Computed values

| Compound | Symmetry | Method | Remark | Result |
|---|---|---|---|---|
| Rh₅Bi₈ | No. 2 | DFT (r2SCAN) | - | rigidity modulus 26 GPa; modulus of elasticity in tension 70 GPa |
| (001)-oriented Pd₃AsS₅ surface | No. 19 | DFT (r2SCAN) | - | E_ads(S) from r2SCAN 0.53 eV; energy of adsorption of SH (r²SCAN meta-GGA) -0.42 eV; ΔE(S*) − ΔE(SH*) computed with r2SCAN 0.95 eV |
| CsCuNpSe₂S | No. 63 | hybrid DFT (HSE06) | - | calculated VBM–CBM gap 1.7 eV |
| (11-20)-oriented Ca₁₈HfOsMo₄O₃₆ surface | No. 147 | DFT (r2SCAN) | - | specific surface energy 0.9 J/m^2 |
| Rb2TiO3 | Cmce | DFT (r2SCAN) | - | formation energy from the elements -2.6 eV atom⁻¹ |
| (11-1)-oriented SrCa(O₂)(OH)₂ surface | No. 12 | DFT (r2SCAN) | - | specific surface energy 0.5 J/m^2 |
| Mg₂Ta₅C₆ | No. 166 | DFT (r2SCAN) | - | bulk modulus K 191 GPa |
| (101)-oriented Na₃SbO surface | No. 36 | r²SCAN+rVV10 | may be polar | specific surface energy 0.5 J/m^2 |